Calculated properties

* C2/c Y2GeO5(20-1) on C2/c Nb2O5(001): r2SCAN+rVV10 with HSE06 band edges E_v(film) - E_v(substrate) 0.307 eV, E_c(film) - E_c(substrate) 2.06 eV
* rock-salt KI (100)/rhombohedral AlF3 (01-12) heterointerface: r2SCAN+rVV10 with HSE06 band edges E_v(film) - E_v(substrate) 5.35 eV, E_c(film) - E_c(substrate) -0.690 eV
* δ-NbN (100) on top of trirutile MgSb2O6 (100): r2SCAN+rVV10 smallest cross-interface atomic separation 1.75 Å, potential step due to the interface dipole -2.85 eV
* Fm-3m Pt(111) on Fm-3m Rh(111): r2SCAN+rVV10 ideal work of separation 4.50 J m-2, smallest cross-interface atomic separation 2.73 Å, Φ(film) − Φ(substrate) 0.554 eV